Simulation summary

## amorphous Al2O3 on amorphous InGa3Zn2O8, model's 2 O atoms bonded to two Al in the amorphous Al2O3 in a stack
PBEsol on HSE06 geometries results
remark: atoms' shifts narrowly missed their lab check; one small model of the interface
site-averaged O 1s XPS binding energy shift from the mean peak position inside the amorphous Al2O3 (initial-state approximation): -1.04 eV
lowest initial-state O 1s BE shift with respect to the average line position inside the a-Al2O3: -1.08 eV
maximum initial-state O 1s XPS chemical shift, measured from the mean peak position inside the amorphous Al2O3: -1.00 eV

## hydroxylated α-cristobalite SiO2(101) (single silanols, 4.9 OH/nm²), C atom (in C5H14OSbSiTe; bonded to 2 H, O and C) of the adsorbed product of the step O-Sb(OEt)2* + Te(SiMe3)2 → O-Sb(OEt)(Te(SiMe3))* + SiMe3(OEt) (earlier: Sb(OEt)3 binds at O-H and loses OEt as EtOH), adsorbed at a surface density of 0.61 × 10¹⁴ per cm²
HSE06 ΔSCF on r²SCAN+rVV10 geometries results
remark: its lab check passed, but had no case like this; the product may have lower forms; less sure, as electrons probably drifted into a level that the hole pulls down
C 1s core ionization energy (relative to the vacuum level of the surface with no adsorbate, calibrated using one experimental peak): 291.95 eV

## magnesium oxide (Fm-3m), substitutional Pd impurity at the Mg site, charge 0, spin 1, about Oh symmetry, nucleus: O with 5 Mg at 2.04 to 2.11 Å and 1 Pd at 2.20 Å, 2.2 Å from the atom with the most spin, mean of 6 alike
DFT-HSE06 results
a_iso(¹⁷O): -30.9 MHz
axial component of the ¹⁷O hyperfine tensor, (A∥ − A_iso)/2: -9.31 MHz
¹⁷O quadrupolar coupling constant C_Q: -2.31 MHz
EFG asymmetry parameter η: 0.00
spin density integrated over the atom's Voronoi cell: 0.100 electrons
PAW-sphere s spin population of the atom: 0.008 electrons

## Zn2SnO4 (P4122) with 12.5% of the Zn sites occupied by Al (3.1×10²¹ cm⁻³), periodic supercell, dopant charge state q = 0, site next to 6 O, undoped r2SCAN cell parameters, SOC not included
LAK on r²SCAN geometries results
remark: the same calculation in HSE06 missed its lab check
conduction-electron optical mass m_opt: 0.608 m_e
unscreened plasma energy ħω_p: 2.65 eV

## elementary step HCOOH* → HCO* + OH* over Ru(10-15) in the presence of 8.9 preadsorbed CO species per nm², A = 1.35 nm²
RPBE//rev-vdW-DF2 results
remark: the layer rearranges into a higher form than its reference, and a lower one may exist; the barrier may be too high, as the path starts above the reactants' lowest state; the search may have missed a lower arrangement of the layer; the reactant is unbound in this method, so this means little
transition-state energy relative to the adsorbed reactant: 1.47 eV

## gaseous RhCp(vtms)(CO)⁺, doublet, cation of: carbonyl(cyclopentadienyl)(vinyltrimethylsilane)rhodium
ωB97X-D3(BJ) results
Hirshfeld partial charge on rhodium: 0.42 e
total Hirshfeld charge of the cyclopentadienyl group: 0.28 e
Hirshfeld charge on the vinyltrimethylsilane ligand: 0.21 e
Hirshfeld charge on the CO ligand: 0.09 e
Hirshfeld ρ_s(Rh): 0.58
Hirshfeld spin density on the cyclopentadienyl ligand: 0.27

## titanium disilicide (Fddd), randomly distributed Mg_Ti substitutional defects, concentration 36% on the titanium sublattice, 11.9 per 100 sites overall
DFT-PBEsol results
calculated density: 3.64 g/cm3
volume dilatation referred to a perfect lattice of as many sites (uncertain by no less than 0.5 percentage points): 5.4 %

## H-covered diamond(001)-2×1, reaction SiH3(g) + H* → SiH4(g) (abstraction by a radical) at a surface C atom, 1.01 nm² cell
r²SCAN+rVV10 results
transition-state Bader charge of the reacting C atom: -0.09 e
transition-state Bader charge of the reacting H atom: -0.51 e
transition-state Bader charge of the reacting Si atom: 2.58 e

## clean β-Ga2O3(010) surface, C atom (in C6H18HfN3; bonded to 3 H and N; 2.0 Å above the adsorbate-free surface's top heavy atom; one of 5 alike) of the adsorbed product of the step Hf(NMe2)4 → Hf(NMe2)3* + NMe2*, adsorbed at a surface density of 0.73 × 10¹⁴ per cm²
r²SCAN on r²SCAN+rVV10 geometries results
remark: the surface is metastable, as it has a lower form; the product may have lower forms
ground-state Bader charge of C: 0.28 e
Bader charge on core-ionised C, counting the hole's positive charge: -0.81 e
number of electrons gained by the adsorbate on core-hole formation from Bader analysis, which overestimates the charge transfer: 0.17
peak-to-peak variation of the initial-state carbon 1s shift among like atoms: 0.16 eV

## tungsten disilicide, step edge parallel to [1-11] between (110) terraces, C11b phase, 13.7 Å terraces on the (4 3 -1) vicinal, unreconstructed step one layer high, edge termination lowest in energy in PBEsol at mid μ, least-coordinated Si is 5-fold coordinated, stoichiometric
RPBE on rescaled PBEsol geometries results
remark: the same calculation in r2SCAN+rVV10 missed its lab check
step energy per repeat unit along the edge: 288 meV
ledge energy per unit length: 63.0 meV/Å

## the gas-phase dissociation Ti(NMe2)3(O2CH) → Ti(NMe2)3 + O2CH
B2GP-PLYP-D3(BJ)//ωB97X-D3(BJ) results
remark: not checked against measurements
bond dissociation energy at 0 K: 5.43 eV

## F-43m GaP with [S_P] = 1.5×10²¹ cm⁻³ (6.25% of P sites), regular array of uncharged dopant atoms, r2SCAN-optimized cell of the undoped host, site point group -43m
DFT-r2SCAN results
remark: not checked against measurements
avg. NN bond length at the S atom: 2.445 Å
distance of S from the ideal lattice position: 0.00 Å
mean NN distance d_NN of the replaced atom (undoped host): 2.361 Å

## Si(100)-(2×1):H,NH2 with one of each on every dimer and all NH2 along the same edge of the row, Si atom (in H2ISi; bonded to 2 H and I, and to N of the surface) of reacted SiH2I2 (split into H2ISi (on N) and I (with no bond to the surface)), adsorbed at a surface density of 0.85 × 10¹⁴ per cm²
r²SCAN on r²SCAN+rVV10 geometries results
remark: other products may be lower
ground-state Bader charge of Si: 2.58 e
Bader charge on core-ionised Si, counting the hole's positive charge: 1.60 e
number of electrons gained by the adsorbate on core-hole formation from Bader analysis, which overestimates the charge transfer: 0.38

## monoclinic hafnium oxide, substitutional Ba impurity at the Hf site
DD-RSH-CAM results
remark: this charge state isn't settled
nearest-neighbour distance d_NN of Ba (neighbour: O), charge +4: 2.37 Å
distance of the Ba atom from the lattice site, charge +4: 0.62 Å

## Sb in place of one Si atom 4.5 Å below the Si-terminated hexagonal MoSi2(10-11) surface
BEEF-vdW on rescaled rev-vdW-DF2 geometries results
remark: the same calculation in rev-vdW-DF2 missed its lab check on pure metals
formation energy of substitutional Sb at the Si site relative to SbH3(g) − 3/2 H2(g) and Si(s): 0.88 eV

## initially bare bixbyite Y2O3(111), after replacing 0.5 O per nm² by S, reaction O(surface) + H2S(g) → S(surface) + H2O(g), 1.94 nm² cell
r²SCAN+rVV10 results
remark: not checked against measurements
average reaction energy from zero to this coverage: -0.34 eV

## 4H-silicon carbide (P63mc), substitutional Re impurity at the Si site, 4H polytype, charge +1, spin 1, on the quasi-cubic site of Si, about C3v symmetry, nucleus: C with 4 Si at 1.87 to 1.89 Å, 4.38 Å from the atom with the most spin, mean of 6 alike
DD-PBE0 on HSE06 geometries results
isotropic HFCC for ¹³C: 1.33 MHz
¹³C anisotropic hyperfine parameter b (A∥ = a + 2b): 0.38 MHz
spin density integrated over the atom's Voronoi cell: 0.005 electrons

## all-amorphous HfO2-on-SiO2 stack, Hf atom (bonded to 6 O at 1.98 to 2.20 Å; 3.7 Å from the defect's centre; 3.5 Å into the amorphous HfO2 from the interface) at interstitial H (charge +1; 4.0 Å into the amorphous HfO2 from the interface) in a stack
DFT-HSE06 results
remark: one small model of the interface; includes a wider rearrangement of the stack
ground-state Hf partial charge from intrinsic atomic orbitals: 1.54 e

## Cl-adsorbed Ir(100) (θ = 13.6 Cl/nm², initially adsorbate-free surface), reaction 1/2 Cl2(g) → Cl(surface), cell area 1.18 nm²
RPBE//r²SCAN+rVV10 results
remark: r2SCAN+rVV10 missed its lab check; a rebuilt layer, which a real surface needn't reach
average reaction energy from zero to this coverage: -0.92 eV
coverage-averaged reaction energy, 10.2 nm⁻² → this coverage: -0.27 eV

## amorphous InGaO_x (In/Ga = 2/1), In atom (with a share of the trapped electrons; neighbours O at 2.11, 2.16, 2.31 and 2.48 Å; nearest metal Ga at 2.65 Å; 1.61 Å from the defect) at an O vacancy holding one H (charge -1; as H on metal; the missing O was bonded to 2 In and 1 Ga; nearest metals In at 1.6 Å, Ga at 1.8 Å, In at 2.2 Å, In at 3.5 Å and In at 3.5 Å)
DFT-r2SCAN results
remark: not checked against measurements; a learned potential made the glass; it may ionize in a larger cell; metals trap two of the electrons, and in HSE06 such forms are almost never as stable as charge +1; without the cell's charged background, about 0.2 eV higher per unit of positive charge; with the core hole its sign may differ
In 1s BE shift (initial state only) vs. mean In BE of the defect-free film: 0.16 eV
initial-state indium 1s core-electron binding energy minus that of the same atom without the defect: 0.08 eV

## S adsorbed on free-standing monolayer 1T-PtSe2
DFT-HSE06 results
remark: depends on the cell's size; not checked against measurements
binding energy of the free neutral atom to the sheet (positive if bound): 2.23 eV

## Si(NHSiH3)(NH2)2-NH2 + H3O⁺ acid hydrolysis reaction in water (Si–N cleavage, silicon nitride cluster model), 3 additional explicit water molecules, 1 M etchant, associative mechanism
B3LYP-D4/C-PCM results
remark: this method missed its lab check; ωB97M-V's Si-N barriers are far below those from measured etch rates
G(top) − G(bottom) at 25 °C for the two points that set the ωB97M-V barrier: 26.4 kJ/mol

## TiSi (Pnma), Pd migration by the vacancy mechanism, on Ti's site, paired with a vacancy of Ti, axes b < c < a
PBEsol on r²SCAN geometries results
remark: not checked against measurements; activation energies built on it missed their lab check
diffusion barrier along [010]: 3.26 eV
upper bound on the 3D migration barrier: 3.74 eV
highest transition-state energy among the impurity hops, referenced to the ground-state impurity–vacancy complex: 1.41 eV

## all-amorphous HfO2-on-InGaZnO4 stack, O atom (bonded to 1 H at 0.97 Å and 3 Hf at 2.21 to 2.41 Å; bonded to the added H; 2.9 Å into the amorphous HfO2 from the interface) at interstitial H (charge +1; 3.3 Å into the amorphous HfO2 from the interface) in a stack
PBEsol ΔSCF on HSE06 geometries results
remark: atoms' shifts narrowly missed their lab check; one small model of the interface
O 1s chemical shift from the average binding energy in the bulk-like region of the amorphous HfO2 in the absence of the defect: 2.28 eV
initial-state component of the O 1s binding-energy shift, referenced to the average peak position inside the pristine a-HfO2: 1.62 eV
ΔBE(O 1s), final-state component, w.r.t. avg. BE inside defect-free a-HfO2: 0.66 eV

## zinc oxide (P63mc), Hg_Zn at the perfect basal screw dislocation, Burgers vector 1/3⟨11-20⟩, line along ⟨11-20⟩, core structure: shuffle set, in the middle of a six-membered ring, one defect per 12.9 Å of line
HSE06 on r²SCAN geometries results
remark: not checked against measurements
thermodynamically stable defect charge state at the core, midgap Fermi level: 0.00 e
equilibrium charge state q in the bulk for E_F = E_VBM + E_g/2: 0.00 e

## gaseous TeH(CF3), name: hydrido(trifluoromethyl)tellurium
binary-encounter-Bethe (BEB) theory on G0W0 levels//ωB97X-D3(BJ) results
remark: not checked against measurements
total ionisation cross section σ_ion for 10 eV electrons: 0.194 Å²
total ionisation cross section σ_ion for 12 eV electrons: 0.691 Å²
total ionisation cross section σ_ion for 15 eV electrons: 1.65 Å²
total ionisation cross section σ_ion for 20 eV electrons: 3.42 Å²
total ionisation cross section σ_ion for 30 eV electrons: 6.42 Å²
total ionisation cross section σ_ion for 50 eV electrons: 9.06 Å²

## monoclinic ZrO2(010) sandwiched between TiN(001) electrodes with an excess of 5.5 O atoms/nm², O atom (bonded to 3 Zr at 2.10 to 2.26 Å and 1 Y at 2.25 Å; bonded to the added Y; 4.5 Å into the monoclinic ZrO2(010) from the electrode's outer plane) at Y on Zr's site (2.9 Å into the monoclinic ZrO2(010) from the electrode's outer plane) in a stack
r²SCAN ΔSCF results
remark: atoms' shifts narrowly missed their lab check; one small model of the interface
E_B(O 1s, with defect) − E_B(O 1s, same atom without defect): -0.13 eV

## elementary step Co(CH3N(CH2)CH2CH2N(CH3)CH3)Cl2* ⟶ CoCl2* + CH3N(CH2)CH2CH2N(CH3)CH3* on Co/Si-terminated CoSi2(110)
optB88-vdW//rev-vdW-DF2 results
remark: the same calculation in rev-vdW-DF2 missed its lab check
transition-state energy relative to the adsorbed reactant: 0.37 eV

## magnesium aluminate spinel, substitutional Mn impurity at the Mg site
r²SCAN with HSE06 band edges results
remark: this method missed its lab check
highest stable defect charge state: 3 e
minimum stable charge state: 0.00 e

## RhCl(PF3)2 on CO/Rh(211) at a precoverage of 7.3 CO/nm², A = 1.78 nm²
r²SCAN+rVV10//rev-vdW-DF2 results
remark: the same calculation in rev-vdW-DF2 missed its lab check on clean surfaces; it may split as it lands; a bond is so stretched that an adsorbate may be little more than its pieces; an adsorbed state may be short-lived; the slab's lower magnetic state isn't used
E_ads − E_ads(clean surface), positive if weaker: 1.01 eV

## threefold-coordinated Si with a dangling bond and three Si neighbours near the interface of SiO2 with Si0.75Ge0.25(001) pseudomorphically strained to Si, 0.8 Å into the Si0.75Ge0.25 from interface 2, total charge +1, reaction: Si-H → H in one of that atom's back bonds
HISS results
remark: one path at one site in one model; the same calculation in HSE06 missed its lab check
E_TS (ref. neutral passivated site + h⁺ at the Si0.75Ge0.25 VBM): 1.85 eV

## zinc-blende ZnSe (F-43m), In on Zn's site next to interstitial H, charge 0
DFT-r2SCAN results
average Bader charge of 3 Se atoms 5.3 Å from the defect center: -0.80 e